Rh₃GaBi₂ (P6̄2m), spin-orbit: if heavy by the bands' velocities (r2SCAN, with PBEsol's spin-orbit correction) → ħω_p (r2SCAN, incl. any SOC correction) 4.59 eV
Au₃In₂Ga (Cmcm) by the bands' velocities (r2SCAN, with PBEsol's spin-orbit correction) → ħω_p (r2SCAN, incl. any SOC correction) 6.65 eV
Lu₃GaN (Pm3̄m), spin-orbit: if heavy by the bands' velocities (r2SCAN, with PBEsol's spin-orbit correction) → ħω_p (r2SCAN, incl. any SOC correction) 3.48 eV
Os₂B (P6₃/mmc), spin-orbit: if heavy by the bands' velocities (r2SCAN, with PBEsol's spin-orbit correction) → ħω_p (r2SCAN, incl. any SOC correction) 5.58 eV